First-principles data

| crystal | system | method | remark | result |
|---|---|---|---|---|
| bare, unpassivated (001) surface of the monoclinic polymorph of HfO2 | F atom (bonded to 2 Hf of the surface; F-surface Hf 2.06 to 2.16 Å) of reacted ClF3 (split into ClF (on O) and 2 × F (on Hf)), coverage 0.95 per nm² | HSE06 ΔSCF on r2SCAN+rVV10 geometries | not checked against measurements; the surface is metastable, as it has a lower form; other products may be lower | core-level F 1s binding-energy shift (relative to F bonded to Cl in gaseous ClF3, a mean over 3 such atoms) -2.72 eV |
| H–Si(100)(2×1) with one Si–H bond per dimer atom | F atom (bonded to Si of the surface) of reacted hexafluorobutadiene (split into C4F5 (on Si) and F (on Si)), coverage 0.85 per nm² | HSE06 ΔSCF on r2SCAN+rVV10 geometries | not checked against measurements; other products may be lower | core-level F 1s binding-energy shift (relative to F bonded to C in gaseous C4F6, F-C 1.35 Å) -3.38 eV |